DFT results

[rev-vdW-DF2] Mo(NMe2)4 adsorbed on bare Cu(111), not dissociated, surface concentration 0.67E14 cm-2: shortest adsorbate–surface Mo–Cu distance = 2.71 angstrom